{"compound": "clean (10-10)-oriented GaN surface", "system": "Si atom (in H7NSi3; bonded to 3 H and N) of reacted trisilylamine (split into H7NSi3 (on N) and 2 × H (on Ga)), coverage 1.01 per nm²", "method": "r²SCAN on r²SCAN+rVV10 geometries", "remark": "other products may be lower", "Bader charge of Si (ground state) [e]": 2.73, "Bader charge of Si (with the core hole, counting its charge) [e]": 2.07, "adsorbate's gain of Bader electrons with the core hole (which overstates the charge transfer)": 0.20}
{"compound": "bare monoclinic ZrO2(-111)", "system": "Si atom (in C3H9Si; bonded to 3 C, and to O of the surface) of reacted SiMe3(OMe) (split into C3H9Si (on O) and CH3O (on Zr)), coverage 0.75 per nm²", "method": "r²SCAN on r²SCAN+rVV10 geometries", "remark": "other products may be lower", "Bader charge of Si (ground state) [e]": 2.90, "Bader charge of Si (with the core hole, counting its charge) [e]": 2.25, "adsorbate's gain of Bader electrons with the core hole (which overstates the charge transfer)": 0.25}
{"compound": "bare (0001) β-Si3N4", "system": "surface Si atom (bonded to 3 N, and to F of the adsorbate; 0.3 Å below the adsorbate-free surface's top heavy atom) beside intact adsorbed CHF3, coverage 0.67 per nm²", "method": "r²SCAN on r²SCAN+rVV10 geometries", "remark": "the surface is metastable, as it has a lower form; at best metastable, as a reacted form is lower", "Bader charge of Si (ground state) [e]": 3.06, "Bader charge of Si (with the core hole, counting its charge) [e]": 3.00}
{"compound": "CuAu-I ordered InGaAs2", "space_group": "P-4m2", "system": "Si–vacancy complex (Si_In–V_Ga), In and Ga in alternate (001) planes (the real alloy is mostly random), charge -2, atom: Si with 4 As at 2.36 to 2.44 Å, part of the defect", "method": "r2SCAN", "Bader charge of Si (ground state) [e]": 1.06}
{"compound": "Ru(0001) with one hcp-bound O atom per four top-layer Ru atoms (2×2 periodicity)", "system": "Si atom (bonded to H, and to O and 2 Ru of the surface) of intact adsorbed SiH2, coverage 0.99 per nm²", "method": "r²SCAN on r²SCAN+rVV10 geometries", "remark": "a bond of the surface opens", "Bader charge of Si (ground state) [e]": 2.14, "Bader charge of Si (with the core hole, counting its charge) [e]": 1.33, "adsorbate's gain of Bader electrons with the core hole (which overstates the charge transfer)": 1.48}
{"compound": "2×1-reconstructed Si(100) slab with both atoms of every dimer singly F-terminated", "system": "surface Si atom (bonded to F and 2 Si, and to O of the adsorbate; 1.4 Å below the adsorbate-free surface's top heavy atom; one of 3 alike) beside reacted RuO4 (split into O2Ru (on Si) and 2 × O (on Si)), coverage 0.85 per nm²", "method": "r²SCAN on r²SCAN+rVV10 geometries", "remark": "other products may be lower", "Bader charge of Si (ground state) [e]": 1.59, "Bader charge of Si (with the core hole, counting its charge) [e]": 0.93, "range of the initial-state Si 2p3/2 shifts over the like atoms (highest less lowest) [eV]": 0.11}
{"compound": "TiO2(001) (anatase, hydroxylated, terminal OH at 4.7 nm⁻²)", "system": "Si atom (in Cl3Si; bonded to 3 Cl, and to O of the surface) of the adsorbed product of the step O-H* + SiCl4 → O-SiCl3* + HCl, coverage 0.78 per nm²", "method": "r²SCAN on r²SCAN+rVV10 geometries", "remark": "the real surface's full reconstruction is left out; the product may have lower forms", "Bader charge of Si (ground state) [e]": 2.99, "Bader charge of Si (with the core hole, counting its charge) [e]": 2.66, "adsorbate's gain of Bader electrons with the core hole (which overstates the charge transfer)": 0.26}
{"compound": "4H-silicon carbide", "system": "Be substituting for C (Be_C), 4H polytype, charge +2, on the C site with 4 Si at 1.89 Å", "method": "r2SCAN", "Bader charge of Si (one atom 1.9 Å from the defect's centre, the lower in value of 2 sorts there) [e]": 1.90, "Bader charge of Si (mean over 2 atoms 1.9 Å from the defect's centre, the higher in value of 2 sorts there) [e]": 2.05, "Bader charge of C (one atom 2.2 Å from the defect's centre) [e]": -2.78, "Bader charge of C (mean over 2 atoms 2.4 Å from the defect's centre) [e]": -2.88, "Bader charge of Si (one atom 2.8 Å from the defect's centre) [e]": 1.97, "Bader charge of Si (mean over 2 atoms 2.9 Å from the defect's centre) [e]": 2.74}
{"compound": "α-cristobalite SiO2(101) with 4.9 single silanols per nm²", "system": "Si atom (in C6H18SbSi2Zn; bonded to 3 C and Sb; one of 2 alike) of the adsorbed product of the step O-ZnCl* + Sb(SiMe3)3 → O-Zn(Sb(SiMe3)2)* + SiMe3Cl (earlier: ZnCl2 binds at O-H and loses Cl as HCl), coverage 0.61 per nm²", "method": "r²SCAN on r²SCAN+rVV10 geometries", "remark": "the product may have lower forms", "Bader charge of Si (ground state) [e]": 2.28, "range of the initial-state Si 2p3/2 shifts over the like atoms (highest less lowest) [eV]": 0.18}